DFT results

compound  symmetry  system  theory  phonon thermal conductivity along the a axis [W m-1 K-1]  LTC along the b-axis [W m-1 K-1]  lattice thermal conductivity κ_l in the c direction [W m-1 K-1]
orthorhombic copper sulfate  #62  calculated at 300 K  r2SCAN meta-GGA  2.9  2.5  2.1
orthorhombic erbium(III) sulfide  #62  calculated at 600 K  r2SCAN meta-GGA  1.5  2.2  1.5